Crystal; Case; Functional; Remark; Result
fragmentation of surface-bound Mo(NH₂)F₄ into surface-bound MoF₄ and NH₂ on the (001) face of beta-Mo₂N terminated by molybdenum and nitrogen; -; r2SCAN+rVV10//rev-vdW-DF2; "this method puts whole depositions too far uphill; may include the slab's own magnetism"; reaction energy (each species adsorbed separately) 0.14 eV
the reaction C2H5* → CH3* + CH2* on Si-terminated tetragonal WSi2(112); -; optB88-vdW//rev-vdW-DF2; "not checked against measurements; the surface itself rearranges"; reaction energy (each species adsorbed separately) -0.05 eV
amorphous SiO2 with 4.1 Si-CH3 per nm²; etch step (*O)3Si(CH3) + HCl(g) → (*O)3SiCl + CH4(g) (HCl replacing CH3), at the Si that starts bonded to O at 1.61, O at 1.64, O at 1.66 and C at 1.84 Å, whose 1.84 Å bond breaks, 1.45 nm² cell; rev-vdW-DF2//r2SCAN+rVV10; "not checked against measurements; may include the release of crowding strain; one patch of a glass that a learned potential made; one site of one small amorphous model"; "reaction energy (from the separated reactants to the separated products) -0.95 eV; reaction energy (from the separated reactants to the adsorbed products, before desorption) -1.17 eV; desorption energy of the gaseous product 0.21 eV"
bare Ru(0001); "reaction EtOH → C2H5O* + H* (by C-H scission; EtOH = ethanol), 1.01 nm² cell"; optB88-vdW//r2SCAN+rVV10; not checked against measurements; reaction energy (from the separated reactants to the adsorbed products) -0.89 eV
*SiBr₂CH₃ → *CH₃ + *SiBr₂ on the Si-terminated (101̄2) facet of TaSi₂; -; RPBE//rev-vdW-DF2; not checked against measurements; reaction energy (each species adsorbed separately) 0.19 eV
OH-terminated amorphous HfO₂ (6.7 OH nm⁻²); "reaction O-H* + Ru(EtCp)2 → O-Ru(EtCp)* + EtCpH (Ru(EtCp)2 = bis(ethylcyclopentadienyl)ruthenium) at a full inhibitor layer of acetylacetone (enol) (bound by Hacac + OH* → C5H7O2* + H2O; 3.3 per nm²), 1.19 nm² periodic slab model"; ωB97M-V//r2SCAN+rVV10; "not checked against measurements; a surface atom is drawn up, over an unknown barrier; one patch of a glass that a learned potential made"; "reaction energy (from the separated reactants to the adsorbed products) 3.63 eV; reaction energy (from the separated reactants to the separated products) 4.42 eV"
cleavage of hydrogen from surface-bound CH₂N, with HCN and H both staying adsorbed, on Mo₅Si₃(110) terminated by silicon; -; r2SCAN+rVV10//rev-vdW-DF2; not checked against measurements; reaction energy (each species adsorbed separately) 0.41 eV
bare W(110) surface; "reaction Mo(CO)6 → Mo(CO)5* + CO* at a full inhibitor layer of butylamine (bound by BuNH2 → C4H10N* + ½ H2; 6.1 per nm²), less one molecule per cell,, 1.48 nm² periodic slab model"; rev-vdW-DF2//r2SCAN+rVV10; "not checked against measurements; the inhibitors move aside, over an unknown barrier"; reaction energy (from the separated reactants to the adsorbed products) -0.56 eV
scission of surface-bound Ti(NH₃)Br into surface-bound TiBr and NH₃ on the N/Ti termination of TiN(100); -; optB88-vdW//rev-vdW-DF2; this method puts whole depositions too far uphill; reaction energy (each species adsorbed separately) 0.35 eV
reaction Al(N(CH3)2)(Cp)* → Al(N(CH3)2)* + (Cp)* on Al-terminated θ-CuAl2(001); -; rev-vdW-DF2; this method puts whole depositions too far uphill; reaction energy (each species adsorbed separately) 0.19 eV
wurtzite-structure (B4) CoO(0001) with 5.7 bridging OH per nm², standing in for the native oxide of cobalt; "reaction [C2H3O2]* + Ru(tmm)(CO)3 → [C2H3O2]Ru(tmm)(CO)2* + CO (Ru(tmm)(CO)3 = tricarbonyl(trimethylenemethane)ruthenium) at a full inhibitor layer of acetic acid (bound by AcOH + OH* → C2H3O2* + H2O; 5.7 per nm²), less one molecule per cell,, 1.40 nm² periodic slab model"; r2SCAN+rVV10; not checked against measurements; "reaction energy (from the separated reactants to the adsorbed products) 0.88 eV; reaction energy (from the separated reactants to the separated products) 1.67 eV"
Ta(NH₃)Cl₅* → Ta(NH₂)Cl₅* + H* on the N-terminated ε-TaN(101̄1) surface; -; r2SCAN+rVV10//rev-vdW-DF2; this method puts whole depositions too far uphill; reaction energy (each species adsorbed separately) 0.38 eV
the reaction cyclo[C(CH2CH3)(O)CHCHCHCHCH]* → PhEt* + O* on Mo(110); PhEt: ethylbenzene; optB88-vdW//rev-vdW-DF2; not checked against measurements; reaction energy (each species adsorbed separately) -1.85 eV
RuAl(110) with 4.0 Br per nm² on the terrace; etch step *AlBr2 + *Br → AlBr3(g) (the Al is an adatom, and takes Br from the terrace), in-plane supercell area: 1.00 nm2; rev-vdW-DF2//r2SCAN+rVV10; "not checked against measurements; its electronic state is in doubt; r2SCAN+rVV10's magnetism here may be an artefact"; "reaction energy (to the separated products) 2.55 eV; reaction energy (to the adsorbed products, before desorption) 0.11 eV; desorption energy of the gaseous product 2.44 eV; reaction energy (to the adsorbed product in its lowest form found) -0.08 eV; desorption energy of the gaseous product (from its lowest adsorbed form found) 2.63 eV"
vitreous Al₂O₃; reaction Al-O + H2S → Al-SH + H-O of one molecule with one Al-O bond, mean of representative bonds, n = 3; r2SCAN on r2SCAN+rVV10 geometries; "the same calculation in r2SCAN+rVV10 missed its lab check on reaction energies; a learned potential made the glass; the search is unsure in glasses with a metal; many such bonds gave no path; at some sites the attacked bond doesn't fully break; at some sites it includes a lasting rearrangement of the glass"; reaction energy (from the free gas and the empty glass, negative if favourable) 3.65 eV
the reaction Ir(CH2CHCH2)3* → Ir(CH2CHCH2)2* + CH2CHCH2* on Si-terminated IrSi(011) (axes b < a < c); -; rev-vdW-DF2; this method puts whole depositions too far uphill; reaction energy (each species adsorbed separately) -1.81 eV